Calculated properties

crystal, symmetry, case, method, remark, result
Ga replacing Hf near the interface of an amorphous HfO2 layer on amorphous InGaZn4O7, -, "1.0 Å into the amorphous HfO2 from interface 1, at a site bonded to 7 O, Fermi level at the VBM of amorphous InGaZn4O7, against α-Ga and hcp Hf", HISS, one site in one model; a hybrid's energy for a metal is a doubtful reference; not checked against measurements, formation energy (charge 0) 8.25 eV; formation energy (charge -1) 9.17 eV
bare RuO2(110), -, "etch step *OH + *OH → *O + H2O(g) (H2O forming from OH and a neighbouring OH; once the site has reacted with 2 HBr), 1.18 nm² cell", rev-vdW-DF2//r2SCAN+rVV10, not checked against measurements; a better way to the gas may need less; its electronic state is in doubt; r2SCAN+rVV10's magnetism here may be an artefact; the initial surface may have a lower form, "overall barrier (largest rise from any state to a later one, desorption included) 2.73 eV"
low-density a-InGaZnO4 model with ρ = 4.75 g·cm⁻³, -, "O atom (neighbours Ga at 1.90 Å (which has 5 O), Zn at 1.92 Å (4 O), In at 2.12 Å (5 O)), pristine structure from quench run 5, 1 eV line broadening, absolute energy scale set by the measured peak of ZnO", r2SCAN with a full core hole, such values missed their lab check; a learned potential made the glass, onset of the O K-edge absorption (where the cross-section reaches 0.25 Mb) 531.79 eV; centroid of the O K-edge absorption (over 528 to 548 eV) 538.53 eV; peak energy of the O K-edge absorption (1st of 3 peaks) 533.7 eV; peak energy of the O K-edge absorption (2nd of 3 peaks) 536.9 eV; peak energy of the O K-edge absorption (3rd of 3 peaks) 543.8 eV
amorphous In-Ga-Zn oxide (In:Ga:Zn = 1:2:1), -, "O atom (bonded to 2 In, 1 Ga and 1 Zn at 1.99 to 2.23 Å), defect-free, quenched sample 5", HSE06 on r2SCAN geometries, such values missed their lab check; a learned potential made the glass, quadrupole coupling C_Q of ¹⁷O 5.20 MHz
oxidative addition PtCl2(CO)(g) + Cl2(g) → PtCl4(CO)(g), -, -, PBE0-D3(BJ)//ωB97X-D3(BJ), the same calculation in ωB97M-V missed its lab check on transition metals' reaction enthalpies, reaction enthalpy at 298 K -47.1 kJ/mol
HfO2, Pca21, "Ti on Hf's site, charge +2, spin 1, about C1 symmetry, nucleus: O with 2 Hf at 2.17 to 2.28 Å, 1 Ti at 2.25 Å and 1 O at 2.49 Å, with the most spin", HSE06, "a lower, rearranged state exists; the electron may be partly the host's own", isotropic ¹⁷O hyperfine coupling a -24.2 MHz; axial ¹⁷O hyperfine coupling b (A∥ = a + 2b) -63.1 MHz; quadrupole coupling eQVzz/h of ¹⁷O -14.0 MHz; field-gradient asymmetry η 0.10; net spin on the atom (in its Voronoi cell) 0.850 electrons; net s spin on the atom (in its PAW sphere) 0.012 electrons
amorphous gallium-zinc oxide (1:5 Ga:Zn), -, "O atom (bonded to 1 Ga and 2 Zn; to 1 Ga and 3 Zn without the defect; 3.60 Å from the defect) at interstitial H (charge +1; as a hydroxyl; nearest metals Zn at 2.4 Å, Zn at 2.5 Å, Zn at 2.5 Å, Zn at 2.6 Å and Zn at 2.8 Å)", LAK on r2SCAN geometries, such values missed their lab check; a learned potential made the glass; includes a lasting rearrangement of the glass, quadrupole coupling C_Q of ¹⁷O 3.70 MHz
dissociation of SiF4* into SiF3* and F* on the Si-terminated (112) surface of tetragonal WSi2 precovered with 9.6 F atoms/nm², -, in-plane cell area 1.24 nm², harmonic transition-state theory on rev-vdW-DF2, "this method missed its lab check on clean surfaces' barriers; the surface itself rearranges; the layer rearranges into a higher form than its reference, and a lower one may exist; an adsorbed state may be short-lived; may include a further rebuilding of the surface", "log10 of the backward rate constant in s⁻¹ (300 °C, per site at unit coverages) 0.7"
SiC, F-43m, "Si_C at the C core of the Lomer edge dislocation, Burgers vector 1/2⟨110⟩, line along ⟨110⟩, glide plane (001), core structure: 5/7 ring, one defect per 12.3 Å of line", r²SCAN, the crystal between the cell's cores is strongly sheared, "distance from Si to its nearest atom (in the bulk, charge 0) 2.15 Å; Löwdin charge of Si (in the bulk, charge 0) -0.18 e; relaxation volume (in the bulk, charge 0) 15.8 Å³"
180° ferroelectric domain wall parallel to (010) in the polar orthorhombic (Pca2_1) phase of Zr0.750Ce0.250O2, -, "phase flip of the tetragonal pattern, polar layers coincident across the wall, Pbca-like local stacking, a single random decoration of 168 lattice sites", HSE06 on r2SCAN+rVV10 geometries, not checked against measurements, wall energy 25 mJ/m²
gas-phase reaction Pt(CH3)Cl(CO)2 + HCl → PtCl2(CO)2 + CH4, -, -, CCSD(T)//ωB97X-D3(BJ), "the same calculation in ωB97M-V missed its lab check on activation energies; its basis overbinds saddles with such heavy atoms, so the barrier is probably too low", "activation enthalpy at 298 K (from separated reactants, singlet path) 132.2 kJ/mol"
"thermal ALD of Ni on Ni(111) from Ni(iPr-dad)2, then N2O", -, "doses: 10 Pa for 2 s then 100 Pa for 10 s, with 5 s purges, iPr-dad: 1,4-diisopropyl-1,4-diazabutadiene", a mean-field microkinetic model on optB88-vdW//rev-vdW-DF2 (worse than guessing on published processes), "this model missed its lab check; the model has no sink for the precursor's carbon, so any that stays limits growth; no growth of Ni, with solid C favoured; that may be false, as this functional puts deposition too far uphill", net Ni growth per cycle (100 °C) 0.00 atoms/nm²
amorphous SiO2 slab bearing 4.1 OH per square nanometer of surface, -, "band of the bend of OH bonded to Si (mixed with the Si-O stretch of OH bonded to Si; O-C stretch of CH3 bonded to O; 2 modes per cell) at the reacting site after the step O-H* + Si(nPr)(OMe)3 → O-Si(nPr)(OMe)2* + MeOH, in-plane cell area of 1.5 nm²", rev-vdW-DF2, "such values missed their lab check in r2SCAN+rVV10; one small patch, and a learned potential made the glass; the product may have lower forms", harmonic wavenumber (intensity-weighted mean) 1031 cm-1
free-standing rock-salt (Fm-3m) ZnO(110) slab with 10 cation layers, -, "2×2 slab, coverage of 3 H2O per 51 Å² on each face", r2SCAN+rVV10, not checked against measurements; sensitive to the arrangement of H; the k-mesh can miss a band edge, "electron affinity (from the bulk band edge, mean of both faces) 2.96 eV"
hafnium carbide HfC, Fm-3m, "Pd impurity, chemical potentials bounded by the elemental phases or spontaneous vacancy formation, competing compounds not considered", PBEsol on r2SCAN geometries, not checked against measurements, "equilibrium activation energy of diffusion as an interstitial, from its most stable site (Hf-rich) 6.33 eV; equilibrium activation energy of diffusion as an interstitial, from its most stable site (C-rich) 5.74 eV"
Ge(100)(2×1)-H (one H atop each dimer atom) with 0.8 Br per nm² substituted for H, -, surface area of 1.28 nm² per cell, r2SCAN+rVV10, -, mean Bader charge before the modification (surface Ge bonded to 1 Br of the added atoms) 0.31 e; mean Bader charge after the modification (surface Ge bonded to 1 Br of the added atoms) 0.37 e; mean length of the intact back bonds to Ge before the modification (surface Ge bonded to 1 Br of the added atoms) 2.463 Å; mean length of the intact back bonds to Ge after the modification (surface Ge bonded to 1 Br of the added atoms) 2.468 Å
N replacing O near the interface of an amorphous HfO2 layer on amorphous In3GaZn2O8, -, distance from interface 1 into the amorphous In3GaZn2O8: 0.5 Å, HISS, one site in one model; a metastable level in HSE06; the glass itself may hold the carrier; includes a wider rearrangement of the stack; its depth differs with its charge; the same calculation in HSE06 missed its lab check, transition level above valence band of amorphous In3GaZn2O8 (+5/+4) 2.43 eV
"AB-type thermal ALD process for Ir on Ir(211) (A = [Ir(cod)(EtCp)], B = O3)", -, "doses: 10 Pa for 2 s then 100 Pa for 10 s, with 5 s purges, cod: 1,5-cyclooctadiene", a mean-field microkinetic model on r2SCAN+rVV10//rev-vdW-DF2 (worse than guessing on published processes), "this model missed its lab check; every site acts as a step edge in the model; the precursor already loosens a ligand as it lands; the model has no sink for the precursor's carbon, so any that stays limits growth; crowding rests on a rough rule; saturation is unsure, as dense layers rebuild the surface; near this end, the cycles swing, perhaps falsely, and their mean is taken", lowest temperature of the ALD window (scanned from 50 to 400 °C) 375 °C
"bare θ-TaN(0001), ending in Ta", -, "surface Ta atom (bonded to 3 N, and to Mo and Cl of the adsorbate; level with the adsorbate-free surface's top heavy atom) beside reacted MoO2Cl2 (split into ClMo (on Ta), 2 × O (on Ta) and Cl (on Ta)), coverage = 1.12/nm2", r2SCAN on r2SCAN+rVV10 geometries, "the surface is metastable, as it has a lower form; other products may be lower", "Bader charge of Ta (ground state) 1.01 e; Bader charge of Ta (with the core hole, counting its charge) 0.40 e"
amorphous In-Ga-Zn-O (In:Ga:Zn = 2:1:3), -, "Ga atom (bonded to 5 O; 3.66 Å from the defect) at an O vacancy holding one H (charge +1; as H on metal; the missing O was bonded to 3 In and 1 Zn; nearest metals In at 2.0 Å, In at 2.1 Å, Zn at 2.5 Å, In at 2.6 Å and Zn at 3.2 Å)", r²SCAN, "not checked against measurements; a learned potential made the glass; without the cell's charged background, about 0.2 eV higher per unit of positive charge; with the core hole its sign may differ", initial-state Ga 1s binding-energy shift (relative to its element's mean in the defect-free film) 0.06 eV; initial-state Ga 1s binding-energy shift (relative to the same atom without the defect) 0.17 eV
Zn2SnO4 (P4122) with 6.25% of the Zn sites occupied by Ta (1.5×10²¹ cm⁻³), -, "charge-neutral periodic doping, site bonded to 6 oxygen atoms, cell fixed to the undoped r2SCAN lattice, dopant site symmetry 1, no spin-orbit interaction", LAK on r2SCAN geometries, not checked against measurements; its carriers are neither clearly free nor bound; the conduction band edge is ill-defined, shift on doping of the lowest level into which the conduction band edge splits (majority spin) -0.831 eV; spectral weight of the lowest level into which the conduction band edge splits (majority spin) 47 %; shift on doping of the second-lowest level into which the conduction band edge splits (majority spin) 0.601 eV; spectral weight of the second-lowest level into which the conduction band edge splits (majority spin) 42 %
"TiN(111), with a full layer of NH in the places of the next N", -, "surface N atom (bonded to 3 Ti, and to Ti of the adsorbate; level with the adsorbate-free surface's top heavy atom) beside the adsorbed product of the step N-Ti(NEtMe)3* + NH3 → N-Ti(NH2)(NEtMe)2* + HNEtMe (earlier: Ti(NEtMe)4 binds at N-H and loses NEtMe as HNEtMe), coverage 1.08 per nm²", r2SCAN ΔSCF on r2SCAN+rVV10 geometries, "its lab check passed, but had no case like this; an idealized termination; the product may have lower forms", "core-level N 1s binding energy (from the Fermi level, calibrated to one measured line) 395.92 eV; core-level N 1s binding-energy shift (relative to the substrate's own line) -1.29 eV; initial-state part of the N 1s shift (relative to the substrate's own line) -1.25 eV; final-state (screening) part of the N 1s shift (relative to the substrate's own line) -0.04 eV"
amorphous In-Ga-Zn-O (In:Ga:Zn = 10:1:1), -, "O atom (bonded to 2 In, 1 Ga and 1 Zn; 3.17 Å from the defect) at interstitial H (charge +1; as a hydroxyl; nearest metals Zn at 2.5 Å, In at 2.8 Å, In at 2.9 Å, In at 3.0 Å and In at 3.0 Å)", HSE06 on r2SCAN geometries, such values missed their lab check; a learned potential made the glass; the structure isn't a minimum in HSE06; includes a lasting rearrangement of the glass, quadrupole coupling C_Q of ¹⁷O 2.86 MHz
Re, P6_3/mmc, "interstitial C atom (C_i), in 1 bar CH4 + 1 bar H2, provided no compound precipitates", RPBE on rescaled r2SCAN geometries, "the same calculation in r2SCAN missed its lab check on heats of solution; beyond the dilute limit, so only a formal value", log10 of the solubility in C atoms per host atom (800 °C) -0.7